Calculated properties

compound  symmetry  system  theory  remark  result
Y3CuGeS7  P63  Cl substituting for S (site 2 of 3), 1 in 28  DD-RSH-CAM  -  calculated HOMO-LUMO energy gap ΔE$_{HL}$ 1.333 eV; net spin magnetisation per cell 1 μB; highest spin magnetic moment among all atomic sites 0.233 μB
Au$_3$TiZn$_2$(110) surface  P4/mmm  10.8 Å thick film  PBEsol  -  density of states N(E) averaged over approximately E$_F$ ± 0.2 eV 0.589 states/eV per atom; highest spin magnetic moment among all atomic sites 0.878 μB
Mg2CdHgTe4  P3m1  (11-20) surface, 9.2 Å film  r2SCAN  -  ionization energy 5.69 eV
AsCrTi(10$\bar{1}$0) surface  P$\bar{6}$2m  5.7 Å thick film  PBEsol  -  surface energy γ 2.27 J/m^2
ordered CdSe$_{0.2}$Te$_{0.8}$  I$\bar{4}$m2  phosphorus substitutional on tellurium (P$_{Te}$) (site 2 of 2), 1 of 12 replaced  r2SCAN  -  substitution energy E$_{sub}$ 1.81 eV
In$_2$Mg$_7$(0001) surface  P$\bar{3}$1m  7.8 Å thick film  GAM  -  calculated energy band gap 0.00 eV
AlFe$_9$Si$_6$  Amm2  short dopant–dopant distance  MACE-MPA-0 (machine-learned potential)  -  binding energy E$_b$ of the defect pair (negative for attraction) 0.822 eV
Al2B5N7  Cm  neutral Al vacancy, 70-atom cell  HSE06  -  calculated HOMO-LUMO energy gap ΔE$_{HL}$ 0.156 eV; net spin magnetisation per cell 3 μB; highest spin magnetic moment among all atomic sites 0.488 μB
AlSiTe  R$\bar{3}$m  -  HSE06  -  calculated minimum direct energy gap 1.949 eV; directionally averaged hole effective mass (harmonic mean) 0.333 m_0
ZrCo3Si2  P6/mmm  neutral Co-on-Zr antisite, 36-atom cell, from the pure elements  MACE-MPA-0 (machine-learned potential)  -  ΔE$_f$ 3.45 eV
chalcopyrite CuGaSe$_2$  -  tellurium substitutional on gallium (Te$_{Ga}$), 1 of 8 replaced  PBEsol+D3(BJ)  doubtful: it includes the strain energy of another functional's geometry  substitution energy E$_{sub}$ 2.92 eV
Na2LiTaS4  P-42m  Zr substituting for Ta, 1 in 4  HSE06  -  substitution energy E$_{sub}$ 1.28 eV